Calculated properties

compound & symmetry & method & rigidity modulus [GPa] & elastic modulus [GPa] \\
\hline
(OF2)(CF4) & Cm & r²SCAN+rVV10 & 5 & 13 \\
HfTiN2 & R-3m & GGA-PBEsol & 179 & 444 \\
WFe$_{2}$B$_{2}$ & P4$_{2}$/mnm, No. 136 & r²SCAN & 151 & 380 \\
YAsO$_{3}$ & P2$_{1}$/c, No. 14 & r²SCAN+rVV10 & 32 & 85 \\
ZrTi$_{6}$N$_{7}$ & R-3, No. 148 & r²SCAN & 185 & 456 \\
Li$_{2}$HfPt$_{3}$Be$_{12}$ & Imm2, No. 44 & GGA-PBEsol & 138 & 318 \\
Mg$_{2}$InGa$_{4}$ & Imm2, No. 44 & r²SCAN & 30 & 77 \\
Hg2CdZnSe4 & P-42m & r²SCAN+rVV10 & 16 & 44 \\